Computed values

| formula | symmetry | system | theory | remark | result |
|---|---|---|---|---|---|
| Si(100)(2×1) with two H atoms per dimer (one on each Si) | - | etch step (*Si)2(*SiH)SiF + HF(g) + H2O(g) → (*Si)(*SiH)SiF2 + *SiH + H2O(g) (HF breaking the Si-Si back bond, with H2O as the proton's relay; biaxially strained by -2%), periodic slab with a lateral area of 1.14 nm² | r2SCAN+rVV10 | this method missed its lab check on barriers; a higher saddle may lie on the way; the saddle covers only a later part of the step | ΔE‡ relative to the adsorbed reactants 1.28 eV; barrier height relative to the separated reactants 0.38 eV |
| indium gallium zinc oxide | P2/m, No. 10 | lithium–hydrogen defect pair (Li_Zn–Hᵢ), Ga and Zn ordered in rows, charge 0, C1 symmetry, local vibrational mode: the 3rd highest of 3, a bend or wag of H across its bond to O | DFT-r2SCAN | - | deuterium isotopic shift Δν in the harmonic approximation (D substituted for the defect H) -270.1 1/cm; H/D wavenumber ratio in the harmonic approximation on deuteration of the defect 1.348; harmonic isotopic shift on replacing ¹⁶O with ¹⁸O at a site 1.00 Å from the defect's H -2.8 1/cm |